HSE06 hybrid DFT gives Al6PAs5 (C222, no. 21) ((001) plane strained biaxially by -0.75%) a calculated band gap of 1.99 eV.
WC gives NbCo4Al (F-43m) (+1.5% uniaxial strain along [001]) a calculated band gap of 0.00 eV.
DD-r2SCANH predicts that BaO4Br2 (Ccce, no. 68) has a calculated band gap of 4.81 eV.
MS1 gives NaAlSnTe4 (I-4) a calculated band gap of 1.60 eV.
r2SCAN0 gives NbRb3O4 (Imm2, no. 44) a calculated band gap of 5.45 eV.
mBEEF gives SnTiS2Te2 (P3m1, no. 156) (same cell size and shape as ZrSnS2Te2) a calculated band gap of 0.00 eV.
DFT-LDA gives Sr6Ir3Zn2Cd (Cm) a calculated band gap of 0.00 eV.
mBEEF predicts that Rh5Mg (R32, no. 155) ((0001) plane strained biaxially by +2.4%) has a calculated band gap of 0.00 eV.
r2SCAN meta-GGA gives Ir9Fe2Cr (P-3m1, no. 164) a calculated band gap of 0.00 eV.
r2SCAN meta-GGA gives Al2B3N4As (Imm2) a calculated band gap of 0.79 eV.
HSE06 hybrid DFT predicts that Ni2YSi2 (I4/mmm, no. 139) (+2% biaxial (110) strain at constant perpendicular cell length) has a calculated band gap of 0.00 eV.
HSE06 hybrid DFT predicts that Pt2RhTa (P4/mmm, no. 123) has a calculated band gap of 0.00 eV.
HSE06 hybrid DFT predicts that NbInO4 (F-43m, no. 216) (same cell size and shape as YNbO4) has a calculated band gap of 5.56 eV.
DFT-LDA gives Ge4S2SeTe (Cm, no. 8) (at 0.5 gigapascals) (remark: doubtful: the gap is so narrow that the bands may be crossed or inverted) a calculated band gap of 0.10 eV.
PBE0+SOC gives TlMgRbF4 (I4mm, no. 107) ((001) plane strained biaxially by +1.2%) a calculated band gap of 5.88 eV.
BEEF-vdW gives Au2BaO4 (I4_1/a, no. 88) a calculated band gap of 1.42 eV.